Formula & Functional & Remark & Thermochemical reaction threshold ΔE(0 K) [eV] \\
\hline
gas-phase ion-pair formation e⁻ + SnCp → Sn⁺ + Cp⁻ + e⁻ & PBE0-D3(BJ)//ωB97X-D3(BJ) & not checked against measurements & 7.82 \\
gas-phase negative ion formation via e⁻ + TeO$_{2}$Cl → TeOCl + O⁻ & r2SCAN-D4//ωB97X-D3(BJ) & not checked against measurements & 1.05 \\
gas-phase dissociative electron attachment e⁻ + SiMe(OMe)3 → SiMe(OMe)2⁻ + OCH3 & CCSD(T)//ωB97X-D3(BJ) & not checked against measurements & 4.17 \\
the gas-phase dissociative ionization e⁻ + SeO2Br2 → SeOBr2 + O⁺ + 2 e⁻ & r2SCAN-D4//ωB97X-D3(BJ) & not checked against measurements & 16.04 \\